Calculated properties

Sn3MgO4 (Amm2) by PBEsol => electron effective mass 0.25 m0
ordered MoTe1.75S0.25 (Cm) by GLLB-SC => electron effective mass 0.67 m0
HfY2GeO7 (Cm) by PBE => electron effective mass 0.49 m0
GaAlIn2O6 (R-3), at 15 GPa by PBEsol => electron effective mass 0.24 m0